Calculated properties

- α-Al2O3 [R-3c], Ge on Al's site next to a vacancy of Al, in its lowest form at each charge: DD-r2SCAN (remark: the supercell may bias an open shell's anisotropy; not checked against measurements) slope of the formation energy with tensile biaxial strain in the (001) plane (charge -1, Fermi level at the valence band top) -125 meV/%, slope of the formation energy with tensile strain under uniaxial stress along [100] (charge -1, Fermi level at the valence band top, minimum over orientations) -56 meV/%, slope of the formation energy with tensile strain under uniaxial stress along [100] (charge -1, Fermi level at the valence band top, maximum over orientations) -34 meV/%